{"formula": "W₂TiSe₄Te₂", "sg": "P3m1, #156", "xc": "rVV10", "cell volume per atom [Å3/atom]": 24}
{"formula": "ordered Ni₂Si₀.₅Ge₀.₅", "sg": "Pmn2₁, #31", "xc": "PET-OMat-S (machine-learned potential)", "cell volume per atom [Å3/atom]": 11}
{"formula": "CuAuInAlTe₄", "sg": "I4̄, #82", "xc": "DFT (PBEsol)", "cell volume per atom [Å3/atom]": 30}
{"formula": "MgTaAu6", "sg": "P4/mmm", "case": "+1.2% biaxial strain in the (100) plane", "xc": "DFT (PBEsol)", "cell volume per atom [Å3/atom]": 17}
{"formula": "GaAl3BAs5", "sg": "R3m", "case": "R3m order with 21% unlike pairs", "xc": "r2SCAN meta-GGA", "cell volume per atom [Å3/atom]": 21}
{"formula": "La₂Ru₄GeSb₃", "sg": "P4̄m2, #115", "xc": "SevenNet-0 (machine-learned potential)", "cell volume per atom [Å3/atom]": 21}
{"formula": "CaLaAuGa", "sg": "P4̄3m, #215", "xc": "DFT (PBEsol)", "cell volume per atom [Å3/atom]": 25}
{"formula": "GaCuSO", "sg": "R3m, #160", "xc": "MACE-MPA-0 (machine-learned potential)", "cell volume per atom [Å3/atom]": 15}